Simulation summary

InGaZnO4 in the amorphous phase, Ga atom (bonded to 5 O; 2.52 Å from the defect) at interstitial H (charge +1; as a hydroxyl; nearest metals Zn at 2.5 Å, Ga at 2.5 Å, In at 2.6 Å, In at 3.4 Å and In at 3.4 Å) | DFT (r2SCAN) (remark: not checked against measurements; a learned potential made the glass; without the cell's charged background, about 0.2 eV higher per unit of positive charge; with the core hole its sign may differ) | initial-state Ga 1s core-level binding energy shift relative to the Ga average in the defect-free film 0.17 eV | defect-induced initial-state shift in the Ga 1s binding energy of the same atom 0.48 eV
Ga2O3 in the amorphous phase, Ga atom (bonded to 4 O; 2.86 Å from the defect) at an O vacancy holding two H (charge 0; as two H on metals; the missing O was bonded to 3 Ga; nearest metals Ga at 1.7 Å, Ga at 1.9 Å, Ga at 2.1 Å, Ga at 2.9 Å and Ga at 3.2 Å) | DFT (r2SCAN) (remark: not checked against measurements; a learned potential made the glass; with the core hole its sign may differ) | initial-state Ga 1s core-level binding energy shift relative to the Ga average in the defect-free film 0.36 eV | defect-induced initial-state shift in the Ga 1s binding energy of the same atom -0.10 eV